Simulation summary

* Al2NP (P-4m2): r2SCAN meta-GGA (remark: without LO-TO splitting) highest zone-center phonon frequency 620 cm-1
* tetragonal Mg2HfZr3In6 (I4mm), pressurized to 4.5 GPa: r2SCAN meta-GGA (remark: without LO-TO splitting) highest zone-center phonon frequency 252 cm-1
* tetragonal KBaSF (P4/nmm): DFT-LDA (remark: without LO-TO splitting) highest zone-center phonon frequency 311 cm-1
* tetragonal CdHgS2 (I-42d), ε_biax = +1.5% in the (100) plane, all other strains zero: SevenNet-0+D3(BJ) (machine-learned potential) (remark: without LO-TO splitting) highest zone-center phonon frequency 266 cm-1
* RbLiHgF6 (P312), on the lattice of KLiHgF6: HSEsol (remark: without LO-TO splitting) highest zone-center phonon frequency 494 cm-1
* orthorhombic LuAgOS (Cmme): HSE06 hybrid DFT (remark: without LO-TO splitting) highest zone-center phonon frequency 539 cm-1
* trigonal Be2CdZnO4 (P3m1): r2SCAN+D3(BJ)-ATM (remark: without LO-TO splitting) highest zone-center phonon frequency 979 cm-1
* rhombohedral BaSrS2O8 (R-3): MACE-MPA-0+D3(BJ) (machine-learned potential) (remark: without LO-TO splitting) highest zone-center phonon frequency 1080 cm-1
* hexagonal In3AsO4 (P63): r2SCAN meta-GGA (remark: without LO-TO splitting) highest zone-center phonon frequency 795 cm-1
* Be4IrAl (F-43m): DFT (PBEsol) (remark: without LO-TO splitting) highest zone-center phonon frequency 804 cm-1
* MgCu2Ga (P4/mmm), +3.6% shear strain between [100] and [001]: SevenNet-l3i5 (machine-learned potential) (remark: without LO-TO splitting) highest zone-center phonon frequency 306 cm-1
* trigonal Tl2S (P-3m1), keeping the Tl2Se lattice: DFT (PBEsol) (remark: without LO-TO splitting) highest zone-center phonon frequency 141 cm-1